Simulation summary

Crystal & Symmetry & System & Method & Density of states N(E) averaged over approximately E$_{F}$ ± 0.2 eV [states/eV per atom] & Mean Fermi speed [10⁵ m/s] \\
\hline
Ta & Im-3m & at 8 GPa & DFT (r2SCAN) & 1.215 & 6.408 \\